Calculated properties

DFT (r2SCAN) gives TiHfCN (space group P4/mmm) an a-axis length of 3.127 Å, a lattice parameter c of 4.481 Å, a crystal density of 9.563 g/cc, an average nearest-neighbor distance ⟨dNN⟩ of 2.211 Å and a minimum distance between any two atoms of 2.211 Å.

DFT (r2SCAN) gives ordered Ta0.5Nb0.5Sn2 (space group I4/mcm) an a-axis length of 6.904 Å and a lattice parameter c of 11.40 Å.

DFT-LDA gives the (110) surface of Cs2AgGaCl6 (cesium silver gallium chloride) (space group Fm-3m) (10.8 Å thin film) a theoretical direct band gap of 1.700 eV.

MACE-MPA-0 (machine-learned potential) predicts that Ni substituting for Pt in PtAu (space group R-3m) (1 in 16) has an energy of substitution of 0.25 eV.